Calculated properties

At the vdW-DF3-opt2 level, Cd substituting for In in RuIn2 (P4/mmm) (1 in 16) shows a density of states within about 0.4 eV of the Fermi level of 0.484 states/eV per atom.
At the HSEsol level, GaO (Imm2) shows a calculated smallest direct gap of 2.737 eV.
According to LDA, Al₃ZnRu₂ (P4/mmm) has a density of states within about 0.2 eV of the Fermi level of 0.282 states/eV per atom.
According to HISS, SnSrS₃ (Cmcm) has a calculated widest gap near the Fermi level of 1.505 eV and a calculated gap between filled and empty levels of 1.505 eV.
At the LDA level, Sb substituting for P (8-fold site) in La2ScRh4P3 (P-4m2) (1 in 12) (remark: doubtful: it includes the strain energy of another functional's geometry) shows a substitution energy of 0.64 eV.
At the PBEsol level, SnGa₅Ti₄ (110) (P4/m) (13.4 Å thick film) shows a work function of 3.73 eV.
According to AM05, Co₂Y₄Mg₃ (P2/m) has a density of states within about 0.4 eV of the Fermi level of 0.943 states/eV per atom.
According to HSE06, a hafnium-for-zirconium substitution (Hf(Zr)) in ZrF₄ (I4₁/amd) (on 1 of 8 sublattice sites) has a lattice constant a of 6.521 Å, a lattice constant c of 5.781 Å, a mean distance from the doped site to its 8 nearest neighbours of 2.115 Å and a change in volume per atom of -0.086 %.
According to PBEsol, a neutral native gallium interstitial (Gaᵢ) in ordered Sc₃.₅Ga₁.₅N (Cmmm) (24 atoms per supercell) has a density of states within about 0.4 eV of the Fermi level of 0.478 states/eV per atom.
At the PET-MAD-S 1.6 (machine-learned potential) level, a bismuth-for-antimony substitution (Bi(Sb)) (next to 4 Ga) in AlGa₅As₄Sb₂ (P3m1) (on 1 of 8 sublattice sites) shows a substitution energy of 0.62 eV.
According to r2SCAN, Pt₂Co (110) (I4₁/amd) (5.4 Å thick film) has a work function of 5.07 eV.
At the r2SCAN+D3(BJ) level, a neutral bromine monovacancy (V(Br)) (1-fold site) in NbOBr₃ (P4̄2₁m) (40-atom cell, chemical potentials of the pure elements) shows a defect formation energy of 2.28 eV.
At the LDA level, ordered GaSe₀.₇₅S₀.₂₅ (Cm) shows an energy of mixing from GaSe and GaS in the R3m structure of 5.778 meV/atom.
According to HSE06, a neutral native barium interstitial (Baᵢ) in ordered Ba₀.₅Sr₀.₅AgP (P3̄m1) (24 atoms per supercell) has a calculated widest gap near the Fermi level of 0.453 eV and a calculated gap between filled and empty levels of 0.000 eV.
According to PBEsol, the (11-20) surface of K6O2Se (P-31m) (6.9 Å film) has an ionization energy of 2.11 eV.
At the BEEF-vdW level, InAgS₂ (100) (Pmn2₁) (6.2 Å thick film) shows an ionization energy of 6.03 eV.